Computed values

ScWMo2 (space group Imm2) by r²SCAN -> product of resistivity and electron mean free path along the least favourable axis 13.2 ×10⁻¹⁶ Ω m²
orthorhombic Na₂AgBr₃ (space group #71) by r²SCAN+rVV10 -> me* 0.32 m_0
monoclinic La₈Ni₂Ru (space group #12) by r²SCAN -> partial DOS of La 5d states at EF per eV and La atom 0.94, partial DOS of La 4f states at EF per eV and La atom 0.093, partial DOS of Ni 3d states at EF per eV and Ni atom 0.23, partial DOS of Ru 4d states at EF per eV and Ru atom 0.34
orthorhombic Y₃AgGa (space group #63) by r²SCAN -> B0 61 GPa
orthorhombic YMg₂Ru (space group #63) by r²SCAN -> unscreened Drude plasma energy 3.90 eV, minimum principal-axis bare plasma energy ħω_p,min 3.65 eV, energy of the lowest-lying plasmon 13.36 eV, plasmonic quality factor −ε1/ε2 at 633 nm 0.11, solar energy absorption of an opaque layer 40 %, daylight transmittance of a 10 nm film 25 %
CaPbMgCl6 (space group P-31c) by r²SCAN+rVV10 -> valence-band hole effective mass within the ab plane 1.0 m_0, hole effective mass along [001] 0.81 m_0
rhombohedral Zr₂Mo₃Cr (space group #166) by r²SCAN (remark: metallic, and in good metals electrons carry most of the heat) -> Pugh's ductility index (B/G) 2.94, longitudinal wave velocity 5.55 km/s, S-wave velocity VS 2.68 km/s, Debye sound velocity vD 3.02 km/s, θ_Debye 345 K, amorphous limit of the lattice thermal conductivity 0.89 W m-1 K-1
monoclinic Li₂ScPuTe₄ (space group #10) by r²SCAN+rVV10 -> principal EFG component Vzz at the Sc site -0.45 ×10²¹ V/m², asymmetry parameter of the electric field gradient at Sc 0.03, magnitude of the Sc quadrupole coupling constant 2.38 MHz, highest Sc NQR frequency 0.510 MHz
hexagonal Ag₅Se (space group #189) by r²SCAN -> perceptual lightness L* 75, color coordinate a* 0.00, CIE 1976 b* coordinate 2, chroma in the CIE L*a*b* colour space 2
tetragonal TlInCl₄ (space group #141) by r²SCAN+rVV10 -> electron effective mass for density of states calculations 3.3 m_0, 300 K effective density of conduction-band states NC 1.5e+20 cm⁻³, gap to the next-higher conduction band 0.00 eV, effective mass (holes) 1.7 m_0, DOS effective mass m*_DOS (holes) 4.2 m_0, effective valence band density of states (300 K) 2.2e+20 cm⁻³
CsSrAsBr6 (space group P312) by r²SCAN+rVV10 shifted to the HSE06 gap -> absorption threshold for vertical transitions at α = 1 μm⁻¹ 4.04 eV, theoretical onset energy in excess of the band gap Eg 0.07 eV, absorption threshold for vertical transitions at α = 10 μm⁻¹ 4.08 eV, direct optical absorption coefficient α at λ = 589 nm 0.00 per μm, photovoltaic efficiency limit of a 0.5 μm film from direct optical transitions 0.0 %
monoclinic K₂Ce₂InS₆ (space group #12) by r²SCAN+rVV10 -> 3p orbital population per K atom (occupied states) 6.0, occupied K 3p band centre relative to EF -13.79 eV, 5d orbital population per Ce atom (occupied states) 1.9, 4f orbital population per Ce atom (occupied states) 1.1, occupied Ce 4f band centre relative to EF -0.91 eV, 5s orbital population per In atom (occupied states) 0.9
CeSbOS2 (space group P21/m) by r²SCAN+rVV10 -> mean atomic volume 20.5 Å^3/atom
monoclinic Ba₂ZnF₈ (space group #12) by HSE06 -> max. abs. magnetic moment per F atom (within atomic spheres) 0.47 Bohr magnetons, max. abs. magnetic moment per Zn atom (within atomic spheres) 0.28 Bohr magnetons
monoclinic Cs₂Pm₂ZrS₆ (space group #12) by r²SCAN+rVV10 shifted to the HSE06 gap (remark: 4f levels left out) -> absorption threshold for vertical transitions at α = 1 μm⁻¹ 3.36 eV, theoretical onset energy in excess of the band gap Eg 0.54 eV, absorption threshold for vertical transitions at α = 10 μm⁻¹ 3.53 eV, direct optical absorption coefficient α at λ = 589 nm 0.00 per μm, photovoltaic efficiency limit of a 0.5 μm film from direct optical transitions 1.8 %
tetragonal CaPd₄Sn₆ (space group #121) by r²SCAN -> density of states at the Fermi energy 0.53 per eV per atom